Computed values

DFT-r2SCAN gives Na₂Pt₃Ga in #166 a mean interband ε2 from 800 to 2500 nm of 25.
r2SCAN+rVV10 predicts that PaHSeBr in #160 has a mean interband ε2 from 800 to 2500 nm of 2.3.
DFT-r2SCAN predicts that BaAl₂Si₂ in #139 has a mean interband ε2 from 800 to 2500 nm of 11.
DFT-r2SCAN predicts that SrPt8P2 in C2/m has a mean interband ε2 from 800 to 2500 nm of 43.
DFT-r2SCAN gives Ba₁₀Ge₇O₃ in #187 a mean interband ε2 from 800 to 2500 nm of 12.
DFT-r2SCAN predicts that Y2NiAl6Si4 in R-3m has a mean interband ε2 from 800 to 2500 nm of 19.
r2SCAN+rVV10 predicts that La₈GeAs₃Se₄ in #166 has a mean interband ε2 from 800 to 2500 nm of 1.3.
DFT-r2SCAN predicts that KBaHg₄ in #44 has a mean interband ε2 from 800 to 2500 nm of 26.
DFT-r2SCAN predicts that Pd2Au2In in C2/m has a mean interband ε2 from 800 to 2500 nm of 11.
DFT-r2SCAN predicts that BaCa₂Cu₂Ge₂ in #166 has a mean interband ε2 from 800 to 2500 nm of 6.2.
DFT-r2SCAN predicts that Y₃C₂Sb in #194 has a mean interband ε2 from 800 to 2500 nm of 12.
DFT-r2SCAN predicts that RhPd2Au in R-3m has a mean interband ε2 from 800 to 2500 nm of 52.
DFT-r2SCAN gives Sc3Ru in Immm a mean interband ε2 from 800 to 2500 nm of 28.
DFT-r2SCAN predicts that SrPt5P2 in Immm has a mean interband ε2 from 800 to 2500 nm of 32.
DFT-r2SCAN predicts that Zr₅In₃S in #193 has a mean interband ε2 from 800 to 2500 nm of 30.
DFT-r2SCAN predicts that Tb2B2C3 in Cmmm has a mean interband ε2 from 800 to 2500 nm of 20.
DFT-r2SCAN gives Y₃PtIn₃Si₂ in #189 a mean interband ε2 from 800 to 2500 nm of 16.
DFT-r2SCAN gives LaMgSn in #194 a mean interband ε2 from 800 to 2500 nm of 27.
DFT-r2SCAN gives NdAgAs2 in Pnma a mean interband ε2 from 800 to 2500 nm of 13.
DFT-r2SCAN predicts that SrMg₂ZnSn in #107 has a mean interband ε2 from 800 to 2500 nm of 14.
DFT-r2SCAN predicts that V2MnGa in Immm has a mean interband ε2 from 800 to 2500 nm of 19.
DFT-r2SCAN gives Ni₂RhCu in #123 a mean interband ε2 from 800 to 2500 nm of 62.
DFT-r2SCAN predicts that Hf4GaC2P in P-6m2 has a mean interband ε2 from 800 to 2500 nm of 17.
r2SCAN+rVV10 gives BaPdAs in #109 a mean interband ε2 from 800 to 2500 nm of 16.